We ran PBEsol on a barium substitutional on lanthanum (BaLa) (next to 4 Ga and 10 La) in triclinic Ga2FeLa8 in P-1, triclinic (sublattice concentration 1/24) and found that its substitution energy is 0.39 eV.
We ran r2SCAN on a phosphorus substitutional on oxygen (PO) (next to 3 Mg and 1 Ti) in inverse spinel TiMg2O4 in Imma, orthorhombic (sublattice concentration 1/16) (remark: doubtful: it includes the strain energy of another functional's geometry) and found that its substitution energy is 8.12 eV.
We ran PBEsol on a rhenium substitutional on aluminum (ReAl) in Heusler AlCo2Ti in Fm-3m, cubic (sublattice concentration 1/8) and found that its substitution energy is 2.51 eV.
We ran rVV10 on Zn substituting for N in PtN2 in Pa-3 (1 in 16) (remark: doubtful: it includes the strain energy of another functional's geometry) and found that its substitution energy is 4.18 eV.
We ran r2SCAN on a rhodium substitutional on ruthenium (RhRu) in rutile RuO2 (sublattice concentration 1/8) and found that its substitution energy is 0.41 eV.
When a gold substitutional on platinum (AuPt) (site 1 of 3) in rhombohedral Pt4Yb3 in R-3, rhombohedral (sublattice concentration 1/16) is calculated with r2SCAN (remark: doubtful), the substitution energy is 0.35 eV.
When a germanium substitutional on arsenic (GeAs) in tetragonal Ga3CuAs2Se2 in P-4m2, tetragonal (sublattice concentration 1/8) is calculated with r2SCAN, the substitution energy is 1.02 eV.
We ran MS1 on an arsenic substitutional on selenium (AsSe) in stannite CdCu2GeSe4 (sublattice concentration 1/16) (remark: doubtful: it includes the strain energy of another functional's geometry) and found that its substitution energy is 0.91 eV.
When a tungsten substitutional on chromium (WCr) in monoclinic MoCrY2CSi2 in Cm, monoclinic (sublattice concentration 1/4) is calculated with r2SCAN+rVV10 (remark: doubtful: it includes the strain energy of another functional's geometry), the substitution energy is -0.14 eV.
We ran HSE06 on a sulfur substitutional on oxygen (SO) (site 2 of 3) in trigonal Mo2Ag6O7F3Cl in P3m1, trigonal (sublattice concentration 1/14) (remark: doubtful: it includes the strain energy of another functional's geometry) and found that its substitution energy is 1.75 eV.
When Si substituting for Al (site 1 of 3) in Sr2MgAu3Al4 in C222 (1 in 12) is calculated with PBEsol, the substitution energy is 0.28 eV.
We ran PET-MAD-S 1.6 (machine-learned potential) on a germanium substitutional on silicon (GeSi) in monoclinic Cr2Y2CSi2 in C2/m, monoclinic (sublattice concentration 1/8) and found that its substitution energy is 0.06 eV.
We ran PET-OMat-S (machine-learned potential) on Nb substituting for Ti (3-fold site) in Ti2W2C3 in R3m (1 in 8) and found that its substitution energy is 0.37 eV.
When a phosphorus substitutional on antimony (PSb) (site 2 of 7) in trigonal Al8AsSb7 in P3m1, trigonal (sublattice concentration 1/21) is calculated with r2SCAN-L (remark: doubtful: it includes the strain energy of another functional's geometry), the substitution energy is -0.65 eV.
We ran r2SCAN on an indium substitutional on gallium (InGa) in monoclinic Ga2MnBaGe in P2/m, monoclinic (sublattice concentration 1/12) and found that its substitution energy is 0.39 eV.
We ran MACE-MPA-0 (machine-learned potential) on Cu substituting for Au (site 2 of 3) in V2Au3 in P4/nmm (1 in 24) (remark: not the ground state) and found that its substitution energy is 0.23 eV.
When an arsenic substitutional on tin (AsSn) in orthorhombic SnS in Pnma, orthorhombic (sublattice concentration 1/16) is calculated with HSE06 (remark: doubtful: it includes the strain energy of another functional's geometry), the substitution energy is 1.91 eV.
We ran r2SCAN on a titanium substitutional on calcium (TiCa) (next to 12 Au and 2 Ca) in hexagonal BiAu3Ca2 in P6/mmm, hexagonal (sublattice concentration 1/12) and found that its substitution energy is 1.98 eV.
We ran PBEsol on a silicon substitutional on aluminum (SiAl) (site 1 of 2) in triclinic Al2Ga3BAs6 in P1, triclinic (sublattice concentration 1/4) and found that its substitution energy is 1.39 eV.
When a lead substitutional on silicon (PbSi) (site 5 of 6) in trigonal Si3GeSn2 in P3m1, trigonal (sublattice concentration 1/18) is calculated with r2SCAN, the substitution energy is 0.84 eV.
When In substituting for Si (site 6 of 6) in PdSi3P2 in P1 (1 in 18) is calculated with r2SCAN, the substitution energy is 1.03 eV.
When a palladium substitutional on ruthenium (PdRu) in tetragonal Al5Rh4Ru in P4/mmm, tetragonal (sublattice concentration 1/4) is calculated with r2SCAN+D3(BJ)-ATM, the substitution energy is -0.40 eV.
We ran HSE06 on Sc substituting for Ta (next to 6 Nb and 2 Ta) in Ta3Nb13 in Amm2 (1 in 6) and found that its substitution energy is 0.75 eV.
We ran r2SCAN on Sb substituting for Te (next to 4 Hg) in CdHg4Se2Te3 in F222 (1 in 9) and found that its substitution energy is 1.09 eV.
We ran r2SCAN on a gallium substitutional on aluminum (GaAl) (site 2 of 5) in monoclinic Al7Co in P2/m, monoclinic (sublattice concentration 1/28) and found that its substitution energy is 0.10 eV.
We ran HSE06 on a rhenium substitutional on platinum (RePt) in L12 Pt3Ti (sublattice concentration 1/24) (remark: doubtful: it includes the strain energy of another functional's geometry) and found that its substitution energy is 1.04 eV.
We ran r2SCAN+rVV10 on an antimony substitutional on selenium (SbSe) (site 1 of 3) in orthorhombic W2SSe3 in Pmm2, orthorhombic (sublattice concentration 1/12) (remark: doubtful: it includes the strain energy of another functional's geometry) and found that its substitution energy is 2.36 eV.
When In substituting for Ga in GaSn2Sb in I-42d (1 in 8) is calculated with PBEsol, the substitution energy is 0.25 eV.
When Ni substituting for Pd in BaPd2Al3 in P6/mmm (1 in 12) is calculated with vdW-DF-C09 (remark: doubtful: it includes the strain energy of another functional's geometry), the substitution energy is 1.06 eV.
We ran PET-MAD-S 1.6 (machine-learned potential) on a bromine substitutional on chlorine (BrCl) in cubic PtFr2Cl6 in Fm-3m, cubic (sublattice concentration 1/24) and found that its substitution energy is 0.30 eV.
We ran HSE06+D3(BJ) on P substituting for Si (next to 1 Si and 3 Te) in Si2Te2I in P-1 (1 in 12) (remark: doubtful: it includes the strain energy of another functional's geometry) and found that its substitution energy is 1.29 eV.
When a zirconium substitutional on zinc (ZrZn) in stannite-type SnZnCu2S4 (sublattice concentration 1/4) is calculated with PET-OMat-S (machine-learned potential), the substitution energy is -0.75 eV.